Relaxed structures from a DFT study of Si on P's site at the perfect screw dislocation in InP (F-43m)

They can include metastable forms and reference structures, such as a clean host or a free molecule. Learned potentials proposed many of the starting structures, and made any amorphous part.

The defect in the dipole's cell (In288P287Si, net moment 1 μB), relaxed in r2SCAN:
576
Lattice="22.1075 -20.4519 2.0873 21.4886 20.4519 -2.0897 0 0 16.707" pbc="T T T"
In 31.32 10.647 -1.02
P 14.4 9.715 -0.797
P 28.897 9.847 -0.794
In 14.393 7.16 -0.705
P 26.496 6.427 -0.604
P 21.649 9.804 -0.57
In 16.805 10.59 -0.638
In 24.058 10.677 -0.612
P 16.802 13.147 -0.606
In 26.459 14.11 -0.636
P 19.253 6.375 -0.544
In 21.66 7.247 -0.523
P 24.05 13.235 -0.539
In 19.206 14.022 -0.51
In 19.284 3.822 -0.385
P 19.183 16.575 -0.346
In 21.581 17.461 -0.323
In 42.367 0.418 0.029
P 21.493 20.007 -0.023
In 6.019 0.497 0.108
In 31.325 0.574 0.294
P 26.754 -3.8 0.406
In 14.699 -3.074 0.411
P 5.916 3.036 0.416
In 29.169 -2.926 0.5
In 37.433 3.78 0.461
P 12.347 -4.045 0.739
P 35.026 2.905 0.666
In 8.326 3.846 0.678
In 12.285 -6.562 0.82
P 8.329 6.412 0.782
P 31.63 -7.225 0.856
In 32.555 7.238 0.925
P 10.751 9.772 1.017
P 32.551 9.799 1.034
In 10.747 7.208 1.13
P 9.837 -7.246 1.186
In 34.029 -6.379 1.233
In 13.175 10.58 1.25
P 33.984 -3.794 1.325
In 30.126 3.964 1.331
P 30.119 6.498 1.253
In 27.692 10.703 1.325
P 13.232 2.888 1.378
P 15.618 6.334 1.419
P 27.695 13.266 1.415
P 11.15 -0.613 1.521
In 18.027 7.201 1.528
In 25.284 7.28 1.488
P 18.02 9.759 1.466
P 25.28 9.839 1.464
In 20.428 10.631 1.521
In 15.578 14.005 1.465
P 4.941 -3.783 1.645
In 36.413 -3.023 1.626
In 7.34 -2.876 1.565
P 27.748 3.013 1.626
In 15.63 3.776 1.581
P 22.877 6.405 1.571
P 20.417 13.188 1.577
In 22.822 14.063 1.569
P 20.498 2.966 1.734
In 22.898 3.849 1.725
P 22.789 16.616 1.747
P 36.249 -0.47 1.974
In 13.46 0.381 2.002
In 27.732 0.448 1.965
P 18.205 -0.467 2.108
P 25.354 -0.418 2.053
In 20.597 0.422 2.054
In 38.69 0.391 2.096
In 2.381 0.456 2.084
P 7.235 -0.355 2.173
P 20.805 -17.486 2.408
In 23.206 -16.599 2.414
P 23.104 -3.835 2.387
In 18.285 -3.015 2.383
In 25.506 -2.954 2.442
P 15.885 -3.892 2.525
P 38.654 2.93 2.513
In 4.717 3.877 2.522
P 23.181 -14.044 2.565
In 18.338 -13.248 2.609
In 25.589 -13.176 2.644
In 20.739 -9.82 2.614
P 20.729 -7.263 2.558
In 23.136 -6.388 2.565
P 15.927 -14.112 2.717
P 18.331 -10.69 2.669
P 25.589 -10.615 2.67
P 28.004 -7.18 2.719
In 15.895 -6.446 2.666
P 30.462 -3.757 2.704
In 11.036 -3.018 2.698
In 27.998 -9.74 2.811
P 9.553 3.122 2.839
In 13.487 -9.852 2.889
P 13.489 -7.298 2.924
In 30.426 -6.333 2.901
In 33.791 3.804 2.857
P 33.783 6.367 2.966
In 9.483 0.587 3.09
In 31.284 0.61 3.214
In 31.329 10.675 3.16
P 35.286 -7.317 3.299
In 8.625 -6.329 3.319
P 11.986 6.343 3.27
P 31.354 3.147 3.404
In 11.989 3.772 3.391
In 28.903 7.299 3.385
P 14.385 9.755 3.384
P 28.907 9.857 3.392
P 8.662 -3.755 3.517
In 32.842 -3.035 3.515
In 14.396 7.192 3.475
In 16.798 10.605 3.538
In 26.457 14.099 3.534
P 19.245 6.356 3.633
P 26.498 6.436 3.57
P 21.647 9.794 3.607
In 24.055 10.667 3.565
P 16.789 13.165 3.567
P 24.049 13.225 3.636
P 37.673 -3.889 3.686
P 16.856 2.917 3.717
In 26.52 3.879 3.699
In 21.652 7.236 3.652
In 19.197 14.033 3.668
In 40.073 -3.017 3.836
In 3.701 -2.95 3.78
P 24.12 3.004 3.825
In 19.264 3.799 3.795
P 19.165 16.589 3.834
In 21.566 17.471 3.859
P 39.996 -0.467 4.116
P 29.033 -0.359 4.061
In 16.898 0.381 4.133
In 24.191 0.458 4.13
P 14.459 -0.488 4.248
P 3.533 -0.415 4.164
P 21.813 -0.442 4.153
In 35.266 0.391 4.225
In 42.388 0.42 4.166
In 5.905 0.456 4.249
P 21.462 20.018 4.167
P 24.424 -17.45 4.483
In 19.575 -16.647 4.521
P 19.5 -3.872 4.48
In 21.898 -2.988 4.457
In 19.522 -6.425 4.644
P 26.744 -3.784 4.58
In 14.634 -3.032 4.587
P 5.942 3.018 4.595
P 19.555 -14.088 4.681
P 26.802 -14.021 4.738
In 21.962 -13.21 4.661
P 21.957 -10.651 4.705
In 24.367 -9.778 4.745
P 17.118 -7.298 4.739
P 24.361 -7.219 4.673
In 29.145 -2.884 4.661
P 32.966 -0.625 4.71
In 37.429 3.784 4.654
In 14.715 -13.27 4.843
In 17.122 -9.852 4.773
In 26.771 -6.344 4.773
In 29.21 -13.171 4.924
P 14.716 -10.718 4.933
P 29.209 -10.616 4.916
P 12.193 -3.774 4.888
P 35.031 2.896 4.859
In 8.325 3.962 4.9
P 31.636 -7.253 5.034
In 12.23 -6.367 4.99
P 8.316 6.495 4.973
In 31.63 -9.811 5.15
In 32.542 7.228 5.101
P 10.752 9.786 5.196
P 32.546 9.791 5.206
In 10.755 7.224 5.305
P 9.832 -7.21 5.368
In 34.084 -6.57 5.398
P 30.123 6.435 5.444
P 34.145 -4.052 5.483
In 13.174 10.587 5.465
In 27.679 10.704 5.5
P 13.215 2.825 5.589
In 30.116 3.873 5.553
P 15.611 6.31 5.589
P 18.018 9.754 5.634
P 25.274 9.83 5.642
P 27.676 13.259 5.597
In 7.362 -2.922 5.717
P 22.872 6.404 5.747
In 18.02 7.193 5.702
In 25.279 7.271 5.667
In 20.427 10.63 5.694
P 20.42 13.19 5.746
In 15.581 13.989 5.662
In 22.828 14.067 5.741
P 4.949 -3.799 5.815
In 36.496 -3.076 5.807
P 27.714 3.04 5.807
In 15.616 3.745 5.767
P 20.5 2.965 5.906
In 22.901 3.85 5.897
P 22.8 16.624 5.915
In 9.459 0.549 6.041
In 27.806 0.5 6.115
P 18.198 -0.48 6.204
P 36.567 -0.535 6.181
P 25.411 -0.398 6.235
In 20.582 0.417 6.193
P 7.118 -0.416 6.301
In 38.899 0.401 6.275
In 2.368 0.455 6.297
In 13.356 0.343 6.435
In 18.269 -3.023 6.541
P 20.805 -17.487 6.58
In 23.205 -16.605 6.585
P 23.116 -3.827 6.574
In 25.518 -2.936 6.629
P 23.184 -14.049 6.74
P 20.734 -7.258 6.742
In 23.142 -6.383 6.746
P 15.872 -3.907 6.657
P 38.686 2.928 6.684
In 4.713 3.875 6.673
In 18.338 -13.245 6.788
In 25.59 -13.176 6.821
P 25.583 -10.62 6.845
In 20.742 -9.816 6.795
In 15.89 -6.461 6.825
P 30.411 -3.802 6.845
P 15.929 -14.11 6.908
P 18.333 -10.687 6.854
P 27.989 -7.207 6.889
In 13.48 -9.859 7.025
In 27.996 -9.766 6.983
P 13.476 -7.302 7.02
P 32.95 -0.619 6.968
P 9.542 2.984 6.968
In 33.738 3.784 7.042
In 30.405 -6.362 7.065
In 11.041 -3.127 7.131
P 33.767 6.352 7.14
In 31.319 10.65 7.337
In 32.839 -3.137 7.444
P 11.97 6.335 7.441
In 8.604 -6.349 7.512
In 11.94 3.77 7.543
In 28.891 7.305 7.537
P 35.278 -7.31 7.552
P 11.151 -0.612 7.612
P 31.337 3 7.603
In 14.394 7.158 7.648
P 14.401 9.712 7.556
P 28.894 9.855 7.562
P 8.612 -3.791 7.731
In 16.805 10.588 7.716
In 24.059 10.676 7.742
P 16.803 13.144 7.749
In 26.459 14.109 7.718
P 19.254 6.374 7.81
P 26.492 6.43 7.751
In 21.661 7.246 7.831
P 21.649 9.803 7.784
P 24.05 13.234 7.815
In 19.205 14.021 7.845
P 37.671 -3.91 7.915
In 3.715 -2.937 7.949
P 16.889 2.931 7.899
In 26.51 3.874 7.907
In 40.065 -3.024 8.035
P 24.108 3.002 8.006
In 19.285 3.821 7.97
P 19.18 16.576 8.012
In 21.578 17.461 8.033
In 35.152 0.345 8.145
P 3.615 -0.399 8.343
P 21.771 -0.436 8.323
P 28.907 -0.422 8.264
In 17.105 0.404 8.307
In 24.164 0.454 8.282
P 21.486 20.006 8.339
P 14.772 -0.533 8.4
P 39.996 -0.48 8.374
In 42.376 0.419 8.382
In 6.017 0.496 8.463
In 31.242 0.558 8.502
In 21.878 -2.982 8.628
P 24.417 -17.448 8.662
In 19.592 -16.632 8.699
P 19.476 -3.865 8.652
In 21.969 -13.209 8.835
In 19.507 -6.421 8.819
P 26.748 -3.804 8.759
In 14.7 -3.074 8.765
P 5.915 3.035 8.77
In 37.409 3.749 8.808
P 19.563 -14.08 8.857
P 26.805 -14.019 8.916
P 21.96 -10.653 8.881
In 24.368 -9.783 8.924
P 17.098 -7.29 8.917
P 24.36 -7.226 8.852
In 26.77 -6.358 8.949
In 29.16 -2.928 8.856
In 14.695 -13.257 9.022
In 17.105 -9.849 8.951
P 35.008 2.828 8.993
In 8.325 3.845 9.032
In 29.208 -13.149 9.134
P 14.688 -10.692 9.109
P 29.213 -10.595 9.106
P 12.348 -4.044 9.092
P 8.329 6.411 9.136
P 31.631 -7.225 9.208
In 12.285 -6.561 9.175
In 31.641 -9.792 9.332
In 32.553 7.233 9.279
P 10.749 9.769 9.369
P 32.551 9.795 9.387
P 9.837 -7.243 9.541
In 10.747 7.205 9.483
In 34.031 -6.384 9.582
P 30.115 6.5 9.607
In 13.173 10.577 9.601
P 33.998 -3.793 9.675
P 13.232 2.888 9.731
In 30.125 3.968 9.68
In 27.691 10.703 9.683
P 15.618 6.333 9.773
In 25.283 7.281 9.845
P 18.02 9.758 9.82
P 25.279 9.84 9.819
P 27.695 13.266 9.771
In 15.576 13.996 9.822
In 7.339 -2.876 9.919
P 11.15 -0.613 9.874
In 15.63 3.775 9.935
P 22.877 6.405 9.927
In 18.027 7.2 9.882
In 20.427 10.631 9.874
P 20.416 13.187 9.931
In 22.822 14.062 9.923
P 4.941 -3.784 9.999
In 36.433 -3.036 9.984
P 27.745 3.015 9.981
P 20.499 2.965 10.09
In 22.899 3.848 10.083
P 22.788 16.615 10.102
P 36.264 -0.489 10.322
In 27.706 0.45 10.325
P 25.334 -0.419 10.412
In 13.46 0.381 10.356
In 20.598 0.421 10.414
In 38.695 0.386 10.441
In 2.377 0.454 10.442
P 18.205 -0.467 10.464
P 7.234 -0.355 10.527
P 23.099 -3.839 10.74
In 18.284 -3.016 10.738
P 20.807 -17.486 10.762
In 23.207 -16.599 10.768
In 25.5 -2.955 10.795
P 23.181 -14.045 10.919
P 20.725 -7.268 10.911
In 23.132 -6.392 10.918
P 15.885 -3.893 10.879
P 38.647 2.924 10.862
In 4.715 3.874 10.876
In 18.328 -13.261 10.962
In 25.589 -13.177 10.998
P 18.325 -10.7 11.023
P 25.588 -10.617 11.024
In 20.734 -9.826 10.967
In 15.894 -6.448 11.02
P 30.459 -3.766 11.049
P 15.917 -14.137 11.068
P 28.002 -7.184 11.071
In 11.037 -3.017 11.052
In 13.486 -9.855 11.243
In 27.996 -9.743 11.166
P 9.553 3.122 11.192
In 33.787 3.773 11.192
P 13.489 -7.3 11.277
In 30.424 -6.338 11.254
P 33.784 6.343 11.31
In 9.483 0.587 11.443
In 31.278 0.592 11.421
In 31.329 10.673 11.512
P 35.284 -7.321 11.649
P 11.984 6.342 11.624
In 8.625 -6.328 11.674
P 31.354 3.12 11.736
In 11.989 3.772 11.745
In 28.907 7.293 11.743
P 14.383 9.756 11.737
P 28.908 9.852 11.749
In 14.395 7.193 11.828
P 8.662 -3.754 11.871
In 32.839 -3.035 11.854
P 26.499 6.436 11.927
In 16.797 10.604 11.892
In 24.055 10.667 11.92
P 16.787 13.163 11.925
In 26.457 14.099 11.889
P 19.244 6.356 11.987
In 21.651 7.236 12.007
P 21.646 9.793 11.961
P 24.049 13.224 11.99
In 19.195 14.031 12.023
P 37.667 -3.9 12.053
In 3.7 -2.951 12.134
P 16.856 2.917 12.072
In 26.526 3.879 12.055
In 40.066 -3.02 12.196
P 24.125 3.003 12.184
In 19.264 3.799 12.15
P 19.161 16.588 12.191
In 21.563 17.469 12.214
P 29.049 -0.364 12.391
P 39.975 -0.471 12.481
P 3.531 -0.417 12.52
P 21.817 -0.442 12.514
In 16.898 0.381 12.488
In 42.372 0.416 12.528
In 24.198 0.457 12.498
P 21.456 20.016 12.522
P 14.459 -0.488 12.602
In 35.259 0.393 12.558
In 5.904 0.455 12.603
P 24.422 -17.453 12.838
P 19.5 -3.873 12.834
In 21.898 -2.988 12.812
In 19.568 -16.65 12.872
P 26.74 -3.788 12.929
In 14.634 -3.033 12.94
P 32.95 -0.623 12.947
P 5.941 3.017 12.949
P 19.551 -14.092 13.034
In 21.959 -13.213 13.013
P 24.357 -7.222 13.025
In 19.521 -6.427 12.997
In 29.142 -2.89 13.006
In 37.426 3.782 13.005
P 26.8 -14.024 13.092
P 21.953 -10.654 13.058
In 17.12 -9.857 13.126
In 24.364 -9.781 13.098
P 17.117 -7.301 13.092
In 26.767 -6.347 13.125
In 14.711 -13.28 13.193
P 12.193 -3.775 13.242
P 35.028 2.896 13.209
In 29.208 -13.175 13.277
P 14.714 -10.726 13.285
P 29.205 -10.621 13.27
In 12.23 -6.368 13.343
In 8.325 3.961 13.254
P 8.315 6.493 13.327
P 31.631 -7.262 13.385
In 32.545 7.22 13.443
In 31.627 -9.818 13.503
P 10.751 9.786 13.55
P 32.546 9.785 13.555
P 9.832 -7.212 13.722
In 34.078 -6.575 13.749
In 10.754 7.224 13.659
P 34.119 -4.064 13.836
P 30.132 6.412 13.795
In 13.172 10.59 13.819
P 13.214 2.825 13.943
In 30.134 3.842 13.9
P 15.61 6.311 13.943
In 27.681 10.703 13.854
In 25.279 7.271 14.022
P 18.017 9.754 13.988
P 25.274 9.83 13.996
In 20.426 10.63 14.047
P 27.676 13.257 13.951
In 15.575 13.991 14.017
In 7.363 -2.922 14.07
In 15.615 3.746 14.121
P 22.872 6.405 14.102
In 18.018 7.193 14.055
P 20.421 13.189 14.099
In 22.828 14.067 14.094
P 4.95 -3.8 14.169
In 36.466 -3.087 14.165
P 27.726 3.033 14.16
P 20.501 2.965 14.261
In 22.902 3.851 14.251
P 22.803 16.623 14.266
In 9.459 0.55 14.395
In 20.583 0.417 14.55
In 27.855 0.493 14.468
P 18.199 -0.48 14.559
P 36.51 -0.543 14.556
P 25.445 -0.395 14.594
In 38.859 0.387 14.644
P 7.119 -0.416 14.655
In 2.363 0.454 14.651
In 13.355 0.343 14.788
P 20.797 -17.491 14.932
In 23.199 -16.609 14.938
P 23.121 -3.825 14.928
In 18.269 -3.023 14.895
P 15.873 -3.908 15.01
In 25.524 -2.935 14.981
P 38.677 2.923 15.039
In 4.711 3.874 15.027
P 23.179 -14.054 15.092
In 18.337 -13.246 15.142
In 20.741 -9.816 15.149
P 20.735 -7.258 15.095
In 23.143 -6.382 15.1
In 25.586 -13.182 15.175
P 18.332 -10.687 15.208
P 25.577 -10.627 15.198
P 27.977 -7.22 15.241
In 15.89 -6.462 15.177
P 30.387 -3.833 15.192
Si 32.973 -0.61 15.236
P 15.929 -14.112 15.261
In 27.989 -9.776 15.337
P 9.542 2.984 15.322
In 13.48 -9.861 15.376
P 13.476 -7.304 15.372
In 30.393 -6.381 15.416
In 33.746 3.801 15.398
In 11.041 -3.128 15.484
P 33.77 6.365 15.491
In 32.8 -3.113 15.798
P 11.97 6.336 15.795
P 35.273 -7.308 15.907
In 8.604 -6.35 15.865
In 11.94 3.771 15.896
In 28.897 7.295 15.884
P 11.15 -0.612 15.965
P 31.357 2.988 15.969
P 8.612 -3.792 16.085
P 37.66 -3.906 16.269
In 3.716 -2.937 16.301
P 16.888 2.932 16.252
In 26.516 3.87 16.255
In 40.057 -3.027 16.389
P 24.113 3.002 16.358
P 28.985 -0.411 16.624
In 35.1 0.437 16.552
In 24.179 0.453 16.631
P 39.984 -0.482 16.732
P 3.618 -0.398 16.694
P 21.782 -0.434 16.676
In 17.103 0.404 16.659
P 14.771 -0.534 16.753
P 24.414 -17.449 17.014
P 19.48 -3.863 17.005
In 21.882 -2.981 16.981
In 19.586 -16.637 17.052
P 19.561 -14.083 17.21
In 21.967 -13.21 17.188
P 21.96 -10.653 17.235
P 24.362 -7.225 17.206
In 19.51 -6.419 17.173
P 26.803 -14.021 17.269
In 17.108 -9.846 17.304
In 24.368 -9.782 17.277
P 17.1 -7.286 17.271
In 26.773 -6.356 17.301
In 14.7 -13.25 17.373
In 29.206 -13.15 17.488
P 14.69 -10.687 17.461
P 29.212 -10.596 17.46
In 31.64 -9.791 17.687
